Simulation summary

When Na3ScP2O8 in C2/m, No. 12 is calculated with r²SCAN, the cell volume per atom is 11.8 Å3/atom. We ran r²SCAN on Mn2CoZn in P4mm, No. 99 (under biaxial strain of +1.5% in the (100) plane, other dimensions fixed) and found that its net magnetic moment μ is 2.25 μ_B/atom. We ran MS0 on Sr2CdP2 in Cmc2_1, No. 36 and found that its cell volume per atom is 27.3 Å3/atom. When NaLa2CsTe4 in P2/m is calculated with HSE, the mean Cs-site bond distance (CN = 6) is 3.674 angstrom. When Rh3Pt6ZnCd2 in C2/m, No. 12 is calculated with MACE-MPA-0 (machine-learned potential), the bulk elastic modulus is 204 GPa. When KAlSiO4 in I-4, No. 82 (biaxially strained by +3.6% in the (110) plane) is calculated with HISS, the calculated bandgap is 7.03 eV. We ran N12 on RhIn2 in I4/mcm, No. 140 (remark: doubtful) and found that its density of states N(E) averaged over approximately EF ± 0.2 eV is 0.520 states/eV per atom. When ordered Mg0.5Zn0.5Te in P-4m2, No. 115 (4/4 superlattice) is calculated with PET-OMAD-S (machine-learned potential), the κl,avg (300 K) is 7.290 W/m·K, the κph(300 K) perpendicular to the c axis is 7.970 W/m·K, the κL along the c axis at 300 K is 5.929 W/m·K and the average lattice thermal conductivity of the isotopically pure crystal at 300 K is 7.514 W/m·K.